DFT results

compound	symmetry	theory	remark	energy relative to the P3m1 phase [meV/atom]
ZrSSe	P6$_3$mc, No. 186	LDA	-	9.16
Zn$_2$SSe	R3m, No. 160	LDA	doubtful: it includes the strain energy of another functional's geometry	-3.97
Mg$_2$STe	I-42d, No. 122	r²SCAN	-	-35.41
Zn$_2$SeTe	R3m, No. 160	PBEsol+D3	-	-3.43